Mo1 Pt3 Ru3 Ta1 [P-6m2]; r2SCAN; N(E) within ~0.4 eV of E_F: 0.584 states/eV per atom
Fe10CoPd [C2/m]; LDA; N(E) within ~0.4 eV of E_F: 0.968 states/eV per atom; spin polarization near E_F: -13.27 %; maximum site-projected spin moment: 2.642 Bohr magnetons
Hf1 Se3 Te3 Zr2 [P3m1], S_Te (site 3 of 3), sublattice concentration 1/12; r2SCAN; N(E) within ~0.4 eV of E_F: 0.190 states/eV per atom
Au8Cu4Bi [C2/m]; OFR2; N(E) within ~0.4 eV of E_F: 0.370 states/eV per atom
Al3 Cu1 Ru1 [I4mm], Ni_Ru, sublattice concentration 1/5; OFR2; N(E) within ~0.4 eV of E_F: 0.324 states/eV per atom
Pb4Se3 [C2/m]; PBEsol; N(E) within ~0.4 eV of E_F: 0.361 states/eV per atom
Ga1 Mg6 Sn1 [P4/mmm]; r²SCAN+SOC; N(E) within ~0.4 eV of E_F: 0.349 states/eV per atom
Sn2Si4C3Ge3 [Pm], neutral Si vacancy (site 3 of 4), 24-atom cell; PBEsol; N(E) within ~0.4 eV of E_F: 0.260 states/eV per atom
Pt1 Se4 Sn1 [P-3m1], I_Se (site 4 of 4), sublattice concentration 1/24; r²SCAN+D3(BJ); N(E) within ~0.4 eV of E_F: 0.183 states/eV per atom
Cu1 Mo5 Nb6 [Immm]; HSE06; N(E) within ~0.4 eV of E_F: 0.583 states/eV per atom
C1 Hf2 N5 Zr4 [Pmmm], S_N (site 1 of 3), sublattice concentration 1/20; PBEsol; N(E) within ~0.4 eV of E_F: 0.315 states/eV per atom
Al4 Ba2 Ga3 Ge1 [P-4m2]; HSE03; N(E) within ~0.4 eV of E_F: 0.230 states/eV per atom
Ga2 Y3 Zn1 [P-3m1], V_Y^0 (next to 7 Ga and 1 Zn), cell size N_atoms = 36; HSE12s; N(E) within ~0.4 eV of E_F: 0.494 states/eV per atom
PdZn5 [Amm2]; mBEEF; N(E) within ~0.4 eV of E_F: 0.247 states/eV per atom
Sr2Au4Ga3Al [P-4m2], neutral Ga interstitial, 30-atom cell; HSE06; N(E) within ~0.4 eV of E_F: 0.339 states/eV per atom
Ca3MgIn12 [P4/mmm], neutral In vacancy (site 5 of 5), 32-atom cell; HSEsol; N(E) within ~0.4 eV of E_F: 0.451 states/eV per atom
Ca2 Cu4 Ge3 Zn1 [P-4m2], C_i^0, cell size N_atoms = 30; LDA; N(E) within ~0.4 eV of E_F: 0.369 states/eV per atom
L12 Fe3Ga, Zn_Fe, sublattice concentration 1/24; PBEsol; N(E) within ~0.4 eV of E_F: 0.645 states/eV per atom; spin polarization near E_F: -29.19 %; net spin magnetisation per cell: 51.72 Bohr magnetons; maximum site-projected spin moment: 2.348 Bohr magnetons
gold, Mo_Au, sublattice concentration 1/27; r2SCAN; N(E) within ~0.4 eV of E_F: 0.294 states/eV per atom; spin polarization near E_F: -9.49 %; net spin magnetisation per cell: 3.746 Bohr magnetons; maximum site-projected spin moment: 2.611 Bohr magnetons
YCoIn5 [P4/mmm]; r2SCAN; N(E) within ~0.4 eV of E_F: 0.380 states/eV per atom
L12 FePt3, Sc_Pt, doped with 8.33% scandium; v2-sregTM (remark: not the ground state); N(E) within ~0.4 eV of E_F: 0.782 states/eV per atom; spin polarization near E_F: -39.16 %; net spin magnetisation per cell: 15.94 Bohr magnetons; maximum site-projected spin moment: 3.200 Bohr magnetons
Au1 Pd14 Zr1 [P4/mmm]; HISS; N(E) within ~0.4 eV of E_F: 0.712 states/eV per atom
titanium oxybromide [Pmmn], Cl_Br, sublattice concentration 1/8; HSE06+D3(BJ) (remark: doubtful: the average over energy may be far from the value at the Fermi level itself, and can even change the other way); N(E) within ~0.4 eV of E_F: 0.172 states/eV per atom
ordered Zr3In0.75Ga0.25 [P4/mmm], V_Zr^0 (site 2 of 5), cell size N_atoms = 32; PBEsol; N(E) within ~0.4 eV of E_F: 0.939 states/eV per atom
As3 Mg1 Rh6 Si1 [P-6m2], Si_As^0, cell size N_atoms = 33; r2SCAN; N(E) within ~0.4 eV of E_F: 0.419 states/eV per atom
B6 Ca1 Cr2 [Immm], Ca_Cr^0, cell size N_atoms = 27; r2SCAN; N(E) within ~0.4 eV of E_F: 0.348 states/eV per atom
In1 O2 Sc3 [Pmmn]; r2SCAN; N(E) within ~0.4 eV of E_F: 0.339 states/eV per atom
Sr2Pd4P3 [I-4m2]; r²SCAN+D3(BJ)-ATM; N(E) within ~0.4 eV of E_F: 0.408 states/eV per atom
WRh5 [P-62m], neutral Rh vacancy (next to 9 Rh and 3 W), 36-atom cell; r²SCAN+rVV10+SOC; N(E) within ~0.4 eV of E_F: 0.962 states/eV per atom
Co7 Ge6 Ti4 [Im-3m]; r2SCAN; N(E) within ~0.4 eV of E_F: 0.736 states/eV per atom
Ba6PdN [C2/m], Pb substituting for Pd, 25% Pb; PBEsol; N(E) within ~0.4 eV of E_F: 1.072 states/eV per atom
P2 Rh2 Sr1 [I4/mmm]; r²SCAN+SOC; N(E) within ~0.4 eV of E_F: 0.624 states/eV per atom